Calculated properties

We ran r²SCAN on r²SCAN+rVV10 geometries on a Cl atom (bonded to Hf of the surface; accepting 3 H bonds from O) of reacted HCl (split into Cl (on Hf) and H (on O)) on hydroxylated m-HfO₂(-111) with 2.3 terminal OH, 2.3 bridging OH and 2.3 H₂O per nm² (at a coverage of 0.76/nm²) (remark: other products may be lower) and found that its Bader charge on Cl in the ground state is -0.73 e, its Bader charge of Cl with the core hole (hole charge included) is 0.02 e and its change in adsorbate Bader electron population from the ground state to the core-hole state (overestimates electron transfer) is 0.24.
When a Cl atom (bonded to 2 Zn of the surface) of reacted SiMe3Cl (split into C3H9Si (on F) and Cl (on Zn)) on fluorinated wurtzite-phase ZnO(10-10) carrying 11.9 F/nm² (at a coverage of 0.75/nm²) is calculated with r²SCAN on r²SCAN+rVV10 geometries (remark: the surface is metastable, as it has a lower form; other products may be lower), the Bader charge on Cl in the ground state is -0.60 e, the Bader charge of Cl with the core hole (hole charge included) is 0.07 e and the change in adsorbate Bader electron population from the ground state to the core-hole state (overestimates electron transfer) is 0.29.